Computed values

compound; symmetry; functional; compression modulus [GPa]
double perovskite La2NiTiO6; -; r2SCAN+U; 168
La5Pb2Sb; #55; r2SCAN+rVV10; 48
NiGa15Bi8P8; C2; r2SCAN+rVV10; 64
Sr16Cu7FeO28; P1; r2SCAN+U; 105
InGaTe; #156; DFT-r2SCAN; 30
Ba2DyCu2CoO7; Ima2; DFT-r2SCAN; 106
Rh3Si4; #62; DFT-r2SCAN; 196
Zn4In2O7; #194; DFT-r2SCAN; 151
Li2SrSnTe4; #121; r2SCAN+rVV10; 28
NbS3-I; P-1; r2SCAN+D4; 43
Cu15Ge4; #220; DFT-r2SCAN; 147
Sc9O5Te5; #85; r2SCAN+rVV10; 87